{"formula": "ordered Sn0.25Si0.75O2(20-21)", "sg": "P3221, trigonal", "xc": "r2SCAN", "surface energy per unit area [J/m^2]": 1.12}